{"compound": "Cs4SnGeI11Cl", "space_group": "Cm", "method": "r2SCAN+D3(BJ)-ATM", "formation energy [eV per atom]": -1.28}
{"compound": "ZnHg₂S₂Se", "space_group": "P1", "method": "GGA-PBEsol", "energy of mixing from Hg3S2Se and Zn3S2Se in the Cm structure [meV/atom]": 9.109}